Calculated properties

At the r²SCAN level, the rubidium iridium fluoride Rb2IrF6 (space group P-3m1) shows a rms displacement along one axis at 0 K (Rb) of 0.052 Å, a rms displacement along one axis at 0 K (Ir) of 0.035 Å and a rms displacement along one axis at 0 K (F) of 0.071 Å. At the r²SCAN + spin-orbit coupling level, mobile holes (h⁺) in C16H12Ag2N8 (space group P-1) shows a Seebeck coefficient at 600 K (doping 1e+18 per cm³) of 690 μV/K, a Seebeck coefficient at 600 K (doping 1e+19 per cm³) of 492 μV/K, a Seebeck coefficient at 600 K (doping 1e+20 per cm³) of 296 μV/K and a Seebeck coefficient at 600 K (doping 1e+21 per cm³) of 106 μV/K. At the r²SCAN + spin-orbit coupling level, electrons in HgGeS (space group P3m1) (remark: The undoped crystal's own electrons and holes change the coefficient by 10 μV/K or more up to 10¹⁹ per cm³ at 900 K, and the second set's often at heavier doping and lower temperature too. Those values hang on the gap, and on giving electrons and holes the same relaxation time. r2SCAN usually makes a gap too narrow. HSE06 gives these bands a gap of 0.94 eV) shows a Seebeck coefficient at 600 K (doping 1e+18 per cm³) of -520 μV/K, a Seebeck coefficient at 600 K (doping 1e+19 per cm³) of -327 μV/K, a Seebeck coefficient at 600 K (doping 1e+20 per cm³) of -147 μV/K and a Seebeck coefficient at 600 K (doping 1e+21 per cm³) of -55 μV/K. At the r²SCAN level, B3Ba3InO9 (space group R-3) (temperature: 600 K) shows a lattice thermal conductivity (a) of 1.3 W/(m K), a lattice thermal conductivity (b) of 1.3 W/(m K) and a lattice thermal conductivity (c) of 1.7 W/(m K).